Computed values

| crystal | space group | system | method | remark | result | measured |
|---|---|---|---|---|---|---|
| ScSb3Se4Te2 | P1, No. 1 | neutral antimony vacancy (VSb) (site 2 of 3), 30-atom supercell | rVV10 | - | calculated maximum gap around the Fermi energy 0.679 eV; calculated ε(lowest unoccupied) − ε(highest occupied) 0.000 eV | - |
| NiNbO4 | C2/m, No. 12 | (001) surface, film 18.4 angstroms in thickness | HSE06 | - | calculated electronic band gap 0.0 eV | - |
| Mo2SSe2Te | P-6m2, No. 187 | neutral sulfur vacancy (VS), pure-element reservoirs, 36-atom supercell | N12 | doubtful: it includes the strain energy of another functional's geometry | ΔEf 3.2 eV | - |
| CuHf2Bi3 | P-4m2, No. 115 | neutral bismuth vacancy (VBi) (5-fold site), pure-element reservoirs, 24-atom supercell | PBEsol | - | ΔEf 2.5 eV | - |
| GaAl4N2As3 | R3m, No. 160 | - | r2SCAN+rVV10+SOC | doubtful: it includes the strain energy of another functional's geometry | formation energy from the elements -0.5 eV per atom | - |
| MnNi2Ga3 | P4/mmm | (110) surface, 7.7 Å film | r²SCAN | - | avg. NN distance rNN 2.467 Å; slab thickness between the outermost nuclei 6.387 Å; minimum interatomic distance 2.360 Å | - |
| Zr2PtPdGa2 | P-6m2 | (11-20) surface, 6.7 Å film | r2SCAN+SOC | doubtful: it includes the strain energy of another functional's geometry | surface energy σ 1.9 J/m² | - |
| CaCo2Ga3 | Cmcm | Li substituting for Ga (9-fold site), 1 in 12 | HSE06 | - | DOS within ~0.4 eV of EF 0.416 states/eV per atom | - |
| Ti6N5 | C2/m, No. 12 | - | PBEsol | - | lowest zone-centre optic mode frequency (negative when imaginary) 239.0 1/cm | - |
| CaPd3Au2 | P6/mmm, No. 191 | - | PBEsol | - | DOS within ~0.4 eV of EF 0.571 states/eV per atom | - |
| Fe2ZnAl | P4/mmm, No. 123 | - | PBEsol+SOC | - | total magnetic moment per atom 1.0 μB/atom | - |
| TaMn | Pm-3m, No. 221 | (110) surface, film 12.8 angstroms in thickness | optPBE-vdW | - | DOS within ~0.2 eV of EF 0.800 states/eV per atom | - |
| Ba2Sr3Ca4 | C2/m, No. 12 | - | HSE06 | doubtful: it includes the strain energy of another functional's geometry | formation energy from the elements 0.0 eV per atom | - |
| lithium chloride (LiCl) | P42/mnm, No. 136 | (001) surface, film 11.8 angstroms in thickness | PBEsol | - | calculated direct gap Eg,dir 5.758 eV | bulk LiCl (NaCl structure, Fm-3m): band gap 9.3 eV |
| monoclinic zinc molybdate | - | (001) surface, film 4.9 angstroms in thickness | MACE-MPA-0 (machine-learned potential) | - | surface energy σ 0.4 J/m² | - |
| HfZr2S3Se3 | Cm, No. 8 | - | r2SCAN+D3(BJ) | - | cell volume per atom 24 Å³/atom | - |